First-principles data

formula; symmetry; case; method; remark; εs
CsRbIn₂O₄; I-4; -; r²SCAN; -; 10.4
Zr2SiGeO8; I-4m2; +2% biaxial strain in the (110) plane; r²SCAN; -; 15.1
CsRbBr₂F₂; I4mm; -; GGA-PBEsol; -; 9.5
LuSeF; P4/nmm; -; GGA-PBEsol; doubtful; 18.0
elpasolite Cs₂NaInBr₆; -; -; r²SCAN; -; 8.3
MgZn5S4Te2; Cm; on the lattice of CdZn5S4Te2; GGA-PBEsol; doubtful; 9.9
BaSr₂O₃; P-3m1; -; GGA-PBEsol; -; 29.0
Sn₂Cd₃SSe₄; Imm2; -; GGA-PBEsol; -; 11.6
Sr₆SnO₈; Fm-3m; -; r²SCAN; -; 12.1
ScIn2N3; P-3m1; -; GGA-PBEsol; doubtful; 40.1
CsInTe₂; I-4m2; -; GGA-PBEsol; doubtful; 11.7
HfZr₂SiO₈; I-42m; P = 10 GPa; GGA-PBEsol; -; 20.4